crystal & space group & system & method & result & lab value \\
\hline
CuSbS3 & Cc & - & r2SCAN+rVV10 & density 4.14 g/cm³; energy above competing phases 162 meV/atom; cohesive energy 3.36 eV/atom & - \\
Zr4AgIn3 & I4/mmm, #139 & - & r²SCAN & density 7.93 g/cm³; energy above competing phases 24 meV/atom; cohesive energy 4.43 eV/atom; states at Fermi level 0.82 per eV per atom & - \\
Li2V4O11 & C2, #5 & - & r2SCAN+D4 & density 3.41 g/cm³; energy above competing phases 4 meV/atom & - \\
LiLuW2O8 & P2/c & - & r2SCAN+rVV10 & density 7.97 g/cm³; energy above competing phases -29 meV/atom; cohesive energy 6.56 eV/atom & - \\
Rh3Ge5 & P21/c, #14 & - & r²SCAN & density 8.56 g/cm³; energy above competing phases 59 meV/atom; cohesive energy 4.82 eV/atom & - \\
La3YTi4O14 & R-3m, #166 & - & r²SCAN & density 5.53 g/cm³; energy above competing phases 50 meV/atom; cohesive energy 6.98 eV/atom & - \\
Sr(NO3)2 & Pa-3, #205 & - & r²SCAN & density 3.00 g/cm³; energy above competing phases -354 meV/atom; cohesive energy 4.33 eV/atom & density 2.986 g/cm³ (cubic, directly measured density) \\
Ag6IrF12 & R-3, #148 & - & r²SCAN & density 6.26 g/cm³; energy above competing phases -6 meV/atom; cohesive energy 3.22 eV/atom; states at Fermi level 0.39 per eV per atom & - \\
Mn5Ga6 & C2/m & no spin & r²SCAN & density 8.05 g/cm³; cohesive energy 2.73 eV/atom; states at Fermi level 0.929 per eV per atom & - \\
NaPb4S5 & Immm, #71 & - & r2SCAN+rVV10 & density 6.76 g/cm³; energy above competing phases 13 meV/atom; cohesive energy 3.60 eV/atom; states at Fermi level 0.36 per eV per atom & - \\
NaIn5S8 & F-43m & - & r2SCAN+rVV10 & density 4.36 g/cm³; energy above competing phases 27 meV/atom; cohesive energy 3.63 eV/atom & - \\
Bi2AsSe & R-3m, #166 & - & r2SCAN+rVV10 & density 8.75 g/cm³; energy above competing phases 97 meV/atom; cohesive energy 2.82 eV/atom; states at Fermi level 0.48 per eV per atom & - \\
Zn2InGaO5 & P63/mmc, #194 & - & r²SCAN & density 6.22 g/cm³; energy above competing phases 16 meV/atom; cohesive energy 4.31 eV/atom & - \\
HoPd5As & P4/mmm, #123 & - & r²SCAN & density 10.95 g/cm³; energy above competing phases -45 meV/atom; states at Fermi level 0.27 per eV per atom & - \\
Hf3Te & I-4, #82 & - & r²SCAN & density 12.51 g/cm³; energy above competing phases 41 meV/atom; cohesive energy 5.73 eV/atom; states at Fermi level 0.58 per eV per atom & - \\
CrPSe2S2 & C2/m, #12 & - & r2SCAN+rVV10 & density 3.86 g/cm³; energy above competing phases 22 meV/atom; cohesive energy 3.65 eV/atom & - \\